Q: What does r2SCAN meta-GGA give for Ti<sub>4</sub>Bi<sub>2</sub>NaKO<sub>12</sub> in Amm2?
A: The energy of formation is -2.65 eV/atom.

Task: estimate the HSE06 hybrid DFT result for C11H9ClN4O4 in P-1.
Answer: calculated least direct gap 3.39 eV and calculated band gap with spin-orbit coupling 3.31 eV

Q: What does r2SCAN with spin–orbit coupling give for HgTlRbBr<sub>4</sub> in P2<sub>1</sub>/m?
A: The valence spin splitting is 0.00 meV, the valence spin splitting coefficient α is 0.00 eV Å, the conduction spin splitting is 0.00 meV and the conduction spin splitting coefficient α is 0.00 eV Å.

Q: What does r2SCAN meta-GGA give for Li3GaAs2 in Ibam?
A: The quadrupole coupling size (As) is 104 MHz and the highest NQR line (As) is 52.5 MHz.

Task: estimate the r2SCAN meta-GGA result for Zn<sub>2</sub>Ca<sub>2</sub>As<sub>3</sub> in C2/m.
Answer: electron mass (along b) 0.22 m_e, electron mass (at 15° from the normal to the ab plane) 0.24 m_e and electron mass (at 15° from a) 1.2 m_e

Q: What does r2SCAN meta-GGA give for YAuOSe in P21?
A: The hole mass (along b) is 0.66 m_e, the hole mass (at 3° from a) is 0.79 m_e and the hole mass (at 3° from the normal to the ab plane) is 6.2 m_e.

Task: estimate the HSE06 hybrid DFT result for Mg4Au5Sb in P4/mmm.
Answer: calculated band gap 0.00 eV

Q: What does r2SCAN+rVV10 give for La<sub>2</sub>SbP in R-3m?
A: The volume is 31.0 Å³/atom.